cubic SrTiO3 [Pm-3m, no. 221], La-for-Sr substitution (La_Sr) by DD-RSH-CAM -> distance from the La atom to its nearest neighbour, O (charge +1) 2.69 Å, displacement of the La atom from the lattice site (charge +1) 0.02 Å, distance from the La atom to its nearest neighbour, O (charge 0) 2.57 Å, displacement of the La atom from the lattice site (charge 0) 0.00 Å
gas-phase dissociation GeMeF3 → GeMeF2 + F by CCSD(T)//ωB97X-D3(BJ) (remark: not checked against measurements) -> bond dissociation energy at 0 K 5.65 eV
fcc Cu(111) / 4 atomic planes of fcc Al(111) / fcc Cu(111) junction, written from the bottom layer up, lattice-matched with 9:7:9 surface cells, strains up to 1%, close-packed rows misoriented by 19° at the lower interface and 19° at the upper, upper lead in the same crystal orientation as the lower by DFT-r2SCAN (remark: this method missed its lab check; an idealized interface) -> work of adhesion (between the Al and the upper Cu) 2.57 J/m²
the reaction Ru(tmm)(CO)3* + O* → Ru(CH2C(CH)CH2)(CO)3* + OH* on Ru(0001) precovered with 10.1 O per nm², 1.59 nm² cell, tmm: trimethylenemethane by harmonic transition-state theory on RPBE//rev-vdW-DF2 (remark: may be too fast, as any rise to the separated fragments isn't counted) -> log10 of the forward rate constant in s⁻¹ (200 °C, per site at unit coverages) -5.9, log10 of the forward rate constant in s⁻¹ (300 °C, per site at unit coverages) -2.7, log10 of the forward rate constant in s⁻¹ (400 °C, per site at unit coverages) -0.4
InF3(01-12), reaction In* + 3 F* + SiBr4(g) → In vacancy + InF2Br(g) + SiFBr3(g) at a top In atom (originally bonded to 6 F), 1.17 nm² cell by RPBE//r2SCAN+rVV10 (remark: r2SCAN+rVV10 missed its lab check on which materials etch) -> overall reaction energy per atom removed 2.05 eV
a-Al2O3/1L-MoS2 heterostructure, Al atom (bonded to 4 O at 1.72 to 1.79 Å; 5.6 Å into the amorphous Al2O3 from the interface) in a stack by HSE06 ΔSCF on HSE06+D3(BJ) geometries (remark: atoms' shifts narrowly missed their lab check; one small model of the interface; the frozen core made Al's shifts 12% off in test molecules) -> core-level Al 2p binding-energy shift (relative to the mean line inside the amorphous Al2O3) -0.08 eV
freestanding (011)-oriented monoclinic Hf0.5Zr0.5O2 (P21/c) thin film with a thickness of 8 cation layers, Hf/Zr/Hf/Zr plane sequence, 1 O replaced per side per 38 Å² cell, with 2 F for every O removed by one-shot HSE06 on r2SCAN+rVV10 orbitals and geometries (remark: not checked against measurements) -> surface energy (mean of both faces, relative to the crystal and free HF and H2O at 0 K) 0.17 J/m2, energy relative to the bulk monoclinic (P21/c) phase and free HF and H2O at 0 K 50.5 meV per cation, energy change from the bare film (per O replaced by 2 F, taking up HF and giving off H2O, negative if favorable) -3.225 eV, change in ionisation energy from the bare film (from the bulk band edge, mean of both faces) 1.94 eV
amorphous In-Ga-Zn oxide (In:Ga:Zn = 2:2:1), O atom (bonded to 1 Ga and 2 Zn; 2.98 Å from the defect) at interstitial H (charge +1; as a hydroxyl; nearest metals Zn at 2.4 Å, In at 2.4 Å, Zn at 2.6 Å, Ga at 2.7 Å and Zn at 2.9 Å) by DFT-r2SCAN (remark: such values missed their lab check; a learned potential made the glass) -> quadrupole coupling C_Q of ¹⁷O 4.04 MHz, field-gradient asymmetry η 0.21